Calculated properties

Ir2Ga5 (C2/c) by HSE06 -> calculated band gap 0.00 eV
Zr2V3Cr (#166) by OFR2 -> density of states within about 0.2 eV of the Fermi level 1.359 states/eV per atom
KBi2NbO6 (C2/m) by LC-ωPBE -> calculated smallest direct gap 9.300 eV
CdCN2 (R-3m), -1.6% biaxial strain in the (0001) plane by PBEsol -> electron effective mass 0.70 electron masses